L10 NiPt (space group P4/mmm, #123) by r2SCAN => strongest Raman line efficiency 0 ×10⁻⁹ per cm per sr, total Raman efficiency 0 ×10⁻⁹ per cm per sr
B2 PrCd by r2SCAN => strongest Raman line efficiency 0 ×10⁻⁹ per cm per sr, total Raman efficiency 0 ×10⁻⁹ per cm per sr